Computed values

Compound & Symmetry & System & lab value & Method & Remark & Result \\
\hline
TaSn2S3Se3 & - & neutral Se vacancy (site 1 of 3) in a sheet, 27-atom cell & - & DFT (r2SCAN) & - & DOS within ~0.4 eV of EF 0.213 states/eV per atom \\
CuPt-ordered Al0.5Ga0.5As & - & (11-20) surface, 12.2 Å thick film & - & revPBE+D3(BJ) & - & EA 4.00 eV \\
NdCo2Ge2 & I4/mmm & - & - & DFT (PBEsol) & not the ground state & net spin moment 0.70 μB/atom \\
CSi2 & Imma & (110) surface, 3.8 Å film & - & DFT (PBEsol) & - & mean nearest-neighbor separation 1.818 Å; distance between the top and bottom atomic planes of the slab 3.857 Å; shortest interatomic distance 1.528 Å \\
alpha-gallium(III) oxide & - & (0001) surface, 6.7 Å thick film & - & HSE06@PBE & - & ionization potential (IP) 8.54 eV \\
akimotoite (magnesium metasilicate) & R-3 & (10-11) surface, 7.9 Å thick film & - & r²SCAN+rVV10 & doubtful: it includes the strain energy of another functional's geometry & surface energy γ 2.11 J m-2 \\
copper indium telluride (CuInTe2) & P3m1 & (11-20) surface, 4.4 Å thick film & - & PET-MAD-S 1.6 (machine-learned potential) & - & surface energy γ 0.27 J m-2 \\
Zr3N2 & R-3c & (0001) surface, 5.2 Å thick film & - & DFT (PBE) & - & work function 4.45 eV \\
tellurium (Te) & - & film with its surfaces parallel to the (001) planes, thickness ~10 Å, Se replacing the outermost Te atoms & - & WC & doubtful & DOS within ~0.2 eV of EF 0.712 states/eV per atom \\
NiPtCd2Al8 & P2/m & neutral Al vacancy defect (next to 3 Cd and 1 Pt), 24-atom supercell, referenced to the pure elements & - & DFT (PBEsol) & - & formation energy 0.40 eV \\
InGaSeTe & Cm & sheet, 3 layers & - & PET-OMAD-S+D3(BJ) (machine-learned potential) & - & cleavage energy 0.80 J m-2 \\
Tl4Ga4SeSTe6 & Amm2 & - & - & DFT (LDA) & doubtful: it includes the strain energy of another functional's geometry & energy of mixing ΔE_mix (reference states: Tl2Ga2SeTe3 and Tl2Ga2STe3, both in space group Cmcm) 0.207 meV/atom \\
SnBi2Sb2Te7 & P-3m1 & Si atom occupying a Sb lattice site, Si doping level: 16.7% & - & r²SCANh & doubtful: the step to a band edge, which was taken from another method's bands, may not hold here & calculated HOMO-LUMO gap 0.000 eV \\
alpha-quartz silicon dioxide & P3_221 & (0001) surface, 11.0 Å thick film & SiO2 (quartz, P3121): mean surface energy 0.78 J/m² (powder) & Vashishta (force field) & - & surface energy γ 0.35 J m-2 \\
Si2GeP3 & - & two-dimensional structure & - & DFT (LDA) & doubtful: the result may have an error that comes from the set-up or the analysis & ionization potential (IP) 5.93 eV \\
MgCd2ZnO4 & P3m1 & - & - & DFT (PBE) & - & unit-cell parameter a 3.440 Å; cell length c 11.38 Å \\
BeCd2SSe2 & Imm2 & (010) surface, 6.1 Å thick film & - & DFT (PBE) & - & ionization potential (IP) 5.18 eV \\
TiGe2O6 & C2 & (001) surface, 17.6 Å thick film & - & optB88-vdW & - & EA 4.55 eV \\
aluminum monoselenide (AlSe) & C2/m & - & - & r²SCAN+D3(BJ) & - & unit-cell parameter a 10.13 Å; lattice constant b 3.751 Å; crystal density 3.358 g/cm^3; mean nearest-neighbor separation 2.449 Å; lattice angle β of the conventional cell 105.8 degrees; mean interlayer spacing ⟨d⟩ 5.515 Å \\
In3AsSb2 & P3m1 & (11-20) surface, 9.0 Å thick film & - & PET-MAD-S 1.6 (machine-learned potential) & - & surface energy γ 0.46 J m-2 \\
SnSiS2Se2 & C2 & - & - & PET-OMat-S (machine-learned potential) & - & incompressibility 19 GPa \\
RuCoIrNiSi8 & P2/m & - & - & optB88-vdW & doubtful: it includes the strain energy of another functional's geometry & E_form -0.27 eV atom⁻¹ \\
aluminum antimonide (AlSb) & - & (110) surface, 15.2 Å thick film & bulk AlSb (zincblende, F-43m): band gap 1.6 eV (0 K) & DFT (r2SCAN) & - & calculated Eg 0.73 eV \\
HfCoSi & F-43m & (110) surface, 10.1 Å thick film & - & PET-OMat-S (machine-learned potential) & - & surface energy γ 1.59 J m-2 \\